{"formula": "Be2BCN", "sg": "Pmmn", "xc": "r2SCAN", "total magnetic moment per atom [μ_B/atom]": 0.0}